DFT results

SrRuRhP2 [I-4m2] by DFT (r2SCAN) -> interband ε2 (3 eV) 11, interband ε2 (5 eV) 7.5
Sn7SBr12 [R-3] by r2SCAN+rVV10 -> energy above hull 70 meV/atom, cohesive energy 2.99 eV/atom, density 4.45 g/cm³, formation energy with spin-orbit coupling -0.719 eV/atom
ZrHfC [C2/m] by DFT (r2SCAN) -> electrons per atom (filled shells, Hf 5d) 2.9, band centre from the Fermi level (filled shells, Hf 5d) -2.42 eV, electrons per atom (filled shells, Zr 4d) 2.9, band centre from the Fermi level (filled shells, Zr 4d) -2.36 eV, electrons per atom (filled shells, C 2p) 3.3, band centre from the Fermi level (filled shells, C 2p) -3.55 eV
Zr3Co8Al [P3m1] by DFT (r2SCAN) -> electrons per atom (filled shells, Zr 4d) 3.2, band centre from the Fermi level (filled shells, Zr 4d) -2.62 eV, electrons per atom (filled shells, Co 3d) 7.8, band centre from the Fermi level (filled shells, Co 3d) -2.61 eV, electrons per atom (filled shells, Al 3p) 2.6, band centre from the Fermi level (filled shells, Al 3p) -3.49 eV